Calculations on an m-HfO2 (001) slab in vacuum (P21/c, 6 cation layers) (2×1 cell, bare, doped with 2 Al for Hf and 1 O vacancy per 53 Å² cell, dopants in the middle layers) with r2SCAN on r2SCAN+rVV10 geometries (remark: not checked against measurements) yield an E_sol(Al) w.r.t. α-Al₂O₃ and monoclinic HfO2 of 1.314 eV per Al and a doping-induced change in vacuum-level offset (absolute value) of 0.21 eV.